Computed values

Compound & Space group & System & Functional & Remark & Result \\
\hline
tetragonal Pt2RuFe & P4/mmm & - & optB88-vdW & - & density of states N(E) averaged over approximately E_F ± 0.4 eV 1.176 states/eV per atom; spin polarisation in the vicinity of the Fermi level 1.08 %; maximum local spin moment 2.795 μB \\
monoclinic Y6P3TeS2 & C2/m & [100]–[010] shear strain: +3.38% & HSE06 & - & density of states N(E) averaged over approximately E_F ± 0.4 eV 0.290 states/eV per atom; E(ε) − E(0) 4.937 meV/atom; shear stress τ 2.018 GPa \\
tetragonal W3Nb & P4/mmm & - & GGA-PBEsol & - & density of states N(E) averaged over approximately E_F ± 0.4 eV 0.406 states/eV per atom \\
orthorhombic PtLa2Ge3 & Pmm2 & - & AM05 & - & density of states N(E) averaged over approximately E_F ± 0.4 eV 0.476 states/eV per atom \\
tetragonal Pd2Fe3 & I4/mmm & - & rMS-RPBEl & - & density of states N(E) averaged over approximately E_F ± 0.4 eV 0.678 states/eV per atom; spin polarisation in the vicinity of the Fermi level -48.93 %; maximum local spin moment 3.010 μB \\
LaAg2In & Fm-3m & - & HISS & - & density of states N(E) averaged over approximately E_F ± 0.4 eV 0.334 states/eV per atom \\
trigonal Al8CuRuW2 & P312 & - & r²SCAN & - & density of states N(E) averaged over approximately E_F ± 0.4 eV 0.573 states/eV per atom \\
orthorhombic PdNi2S4 & Cmmm & - & r²SCAN & - & density of states N(E) averaged over approximately E_F ± 0.4 eV 0.529 states/eV per atom; highest phonon frequency at q = 0 for the cell used in the calculation 332.2 cm⁻¹ \\
tetragonal Sn2ZrHfSe8 & I-4m2 & - & rev-vdW-DF2 & - & density of states N(E) averaged over approximately E_F ± 0.4 eV 0.360 states/eV per atom \\
monoclinic Pt3NiLa4Si4 & C2 & - & HSE06 & - & density of states N(E) averaged over approximately E_F ± 0.4 eV 0.510 states/eV per atom \\
orthorhombic Hg2ZnAu6Pt3 & Cmm2 & (100) plane strained biaxially by -1% & HSEsol & - & density of states N(E) averaged over approximately E_F ± 0.4 eV 0.244 states/eV per atom; half-trace of the in-plane stress tensor (compression negative) -1.313 GPa \\
Fe3N2 & I4/mmm & -0.75% uniaxial strain along [100] & r²SCAN & not the ground state; doubtful: the cells may be in different spin or electronic states, so their differences needn't come from the stated change & density of states N(E) averaged over approximately E_F ± 0.4 eV 0.719 states/eV per atom; highest phonon frequency at q = 0 for the cell used in the calculation 613.6 cm⁻¹; maximum local spin moment 2.951 μB; E(ε) − E(0) -7.268 meV/atom; tension-positive uniaxial stress -0.851 GPa \\
tetragonal VZr2C3 & P4/mmm & constrained to the Ta2VC3 lattice & HISS & - & density of states N(E) averaged over approximately E_F ± 0.4 eV 0.234 states/eV per atom \\
IrRu3 & Imm2 & - & GGA-PBEsol & - & density of states N(E) averaged over approximately E_F ± 0.4 eV 0.821 states/eV per atom; highest phonon frequency at q = 0 for the cell used in the calculation 255.9 cm⁻¹; alloy formation energy referenced to the P63/mmc phases of ruthenium and iridium -65.80 meV/atom \\
NbCo5 & Cmmm & - & LDA & - & density of states N(E) averaged over approximately E_F ± 0.4 eV 1.239 states/eV per atom; spin polarisation in the vicinity of the Fermi level -29.35 %; maximum local spin moment 1.215 μB \\
orthorhombic Si3Ge2C & Imm2 & - & revTPSS & - & density of states N(E) averaged over approximately E_F ± 0.4 eV 0.092 states/eV per atom \\
rhombohedral Bi6Ag3Pt2Ni & R-3 & - & HSE06 & - & density of states N(E) averaged over approximately E_F ± 0.4 eV 0.301 states/eV per atom; polycrystalline shear modulus in the Voigt-Reuss-Hill approximation 22.23 GPa; Young's modulus (Voigt–Reuss–Hill average) 60.71 GPa; highest phonon frequency at q = 0 for the cell used in the calculation 162.7 cm⁻¹; ΔE_mix vs. P-3m1 PtAgBi2 and P-3m1 NiAgBi2 1.123 meV/atom; ν (Hill average) 0.366 \\
monoclinic PtNiTa10 & C2/m & - & r²SCAN & - & density of states N(E) averaged over approximately E_F ± 0.4 eV 0.873 states/eV per atom; highest phonon frequency at q = 0 for the cell used in the calculation 189.3 cm⁻¹ \\
Ge2SiC & R3m & - & optB86b-vdW & - & density of states N(E) averaged over approximately E_F ± 0.4 eV 0.119 states/eV per atom \\
cubic CuZn3O4 & Pm-3m & - & rVV10 & - & density of states N(E) averaged over approximately E_F ± 0.4 eV 0.199 states/eV per atom; polycrystalline shear modulus in the Voigt-Reuss-Hill approximation 55.36 GPa; Young's modulus (Voigt–Reuss–Hill average) 149.6 GPa; highest phonon frequency at q = 0 for the cell used in the calculation 429.8 cm⁻¹; ν (Hill average) 0.351; speed of sound (longitudinal, polycrystalline) 6.035 km/s \\
trigonal Mo2V2SSe7 & P3m1 & - & rev-vdW-DF2 & - & density of states N(E) averaged over approximately E_F ± 0.4 eV 0.292 states/eV per atom; spin polarisation in the vicinity of the Fermi level -15.00 %; maximum local spin moment 0.850 μB \\
monoclinic GaCu2Ni3 & P2/m & - & r²SCAN & - & density of states N(E) averaged over approximately E_F ± 0.4 eV 0.659 states/eV per atom \\
η-Sn4Au & Ccce & - & PBEsol+D3 & - & density of states N(E) averaged over approximately E_F ± 0.4 eV 0.443 states/eV per atom \\
orthorhombic FeMn2Mo3W3Nb3 & Imm2 & - & r²SCAN & doubtful & density of states N(E) averaged over approximately E_F ± 0.4 eV 0.561 states/eV per atom; spin polarisation in the vicinity of the Fermi level 12.03 %; highest phonon frequency at q = 0 for the cell used in the calculation 269.5 cm⁻¹; maximum local spin moment 2.303 μB; ΔE_mix vs. F-43m NbWMoMn and F-43m NbWMoFe 3.950 meV/atom \\